Task: estimate the HSE result for a Sc atom occupying a Hf lattice site paired with a vacancy on the O sublattice in hafnium dioxide (HfO2) [Pca21, No. 29] (charge +2, spin 1/2, on the O site with 3 Hf at a mean 2.10 Å, about C1 symmetry, nucleus: O with 4 Hf at 2.14 to 2.21 Å, 2.69 Å from the atom with the most spin) (remark: the electron may be partly the host's own).
Answer: spin-up minus spin-down p occupation in the atom's PAW sphere 0.019 electrons

Task: estimate the HSE result for an Al atom occupying a Ga lattice site paired with a Li atom occupying a Ga lattice site in monoclinic gallia (charge +1, spin 3/2, on the Ga site with 4 O at a mean 1.84 Å and the Ga site with 6 O at a mean 2.00 Å, about C1 symmetry, nucleus: O with 3 Ga at 1.85 to 2.00 Å, 4.98 Å from the atom with the most spin) (remark: the ground state is unsure).
Answer: spin-up minus spin-down p occupation in the atom's PAW sphere 0.125 electrons

Q: What does HSE give for interstitial Ta in alpha-Al2O3 [R-3c] (charge 0, spin 1/2, about C1 symmetry, nucleus: O with 4 Al at 1.85 to 2.09 Å, 3.16 Å from the atom with the most spin)?
A: The spin-up minus spin-down p occupation in the atom's PAW sphere is 0.009 electrons.

Task: estimate the HSE result for a Be atom occupying a B lattice site paired with a Si atom occupying a B lattice site in h-boron nitride (at the measured lattice, charge +1, spin 1/2, about C1 symmetry, nucleus: Be with 3 N at 1.55 to 1.58 Å, part of the defect, 1.58 Å from the atom with the most spin).
Answer: spin-up minus spin-down p occupation in the atom's PAW sphere -0.006 electrons

Q: What does HSE give for an Al atom occupying a Zr lattice site paired with a N atom occupying an O lattice site in monoclinic zirconium oxide [P21/c, No. 14] (charge -1, spin 1/2, on the O site with 3 Zr at a mean 2.09 Å, about C1 symmetry, nucleus: N with 1 Al at 2.00 Å and 2 Zr at 2.20 to 2.22 Å, part of the defect and with the most spin) (remark: this charge is never the stable one)?
A: The spin-up minus spin-down p occupation in the atom's PAW sphere is 0.530 electrons.

Task: estimate the HSE result for a Sn atom occupying a Ga lattice site paired with an interstitial H atom in gallium(III) nitride (GaN) (charge +1, spin 1/2, about Cs symmetry, nucleus: N with 1 H at 1.03 Å and 3 Ga at 1.97 Å, 2.54 Å from the atom with the most spin) (remark: this charge is never the stable one).
Answer: spin-up minus spin-down p occupation in the atom's PAW sphere 0.029 electrons

Q: What does HSE give for a F atom occupying an O lattice site paired with a W atom occupying a Hf lattice site in ordered Hf0.5Zr0.5O2 [Pc, No. 7] (polar orthorhombic phase, Hf and Zr in alternate (001) planes, charge 0, spin 3/2, on the O site with 2 Hf and 1 Zr at a mean 2.11 Å, about C1 symmetry, nucleus: O with 1 Hf at 2.04 Å and 2 Zr at 2.04 to 2.15 Å, 2.8 Å from the atom with the most spin)?
A: The spin-up minus spin-down p occupation in the atom's PAW sphere is 0.012 electrons.

Q: What does HSE give for a S atom occupying an O lattice site paired with a Zr atom occupying a Si lattice site in alpha-quartz silicon dioxide [P3221, No. 154] (charge +3, spin 1/2, about C1 symmetry, nucleus: O with 2 Si at 1.59 to 1.64 Å, 3.01 Å from the atom with the most spin)?
A: The spin-up minus spin-down p occupation in the atom's PAW sphere is 0.007 electrons.